Simulation summary

With r²SCAN, we obtain for NaCa2EuF8 (I4/mmm) a distance to the valence top of the other spin of 1.33 eV.